Computed values

* Rb4In2S5 (space group P-1), Hg substituting for In (site 2 of 2), 1 in 8: HSE06 (remark: doubtful: it includes the strain energy of another functional's geometry) ΔE_sub 2.87 eV
* Cu6ZnO8 (space group Fm-3m), manganese at the zinc position (Mn_Zn), 1 in 4: PBEsol (remark: doubtful) ΔE_sub -1.06 eV
* Ga7Te10 (space group R32), Cd substituting for Te (site 1 of 5), 1 in 20: PBEsol ΔE_sub 1.97 eV
* BaRhF6 (space group R-3m), chlorine at the fluorine position (Cl_F), 1 in 18: SevenNet-l3i5 (machine-learned potential) ΔE_sub 1.91 eV
* TaVW4Mo2 (space group P-4m2), Nb substituting for Ta, 1 in 4: PBEsol ΔE_sub 0.11 eV
* CaZnAl (space group C2/m), gold at the zinc position (Au_Zn), 1 in 12: HSE06 ΔE_sub -1.06 eV
* Ta4WTe10 (space group Cm), bismuth at the tellurium position (Bi_Te) (site 5 of 10), 1 in 30: MACE-MPA-0 (machine-learned potential) (remark: doubtful: it includes the strain energy of another functional's geometry) ΔE_sub 1.30 eV
* Sr2Cu3InSn4 (space group P-4m2), Zn substituting for Cu (5-fold site), 1 in 12: SOGGA11 (remark: doubtful: it includes the strain energy of another functional's geometry) ΔE_sub 0.00 eV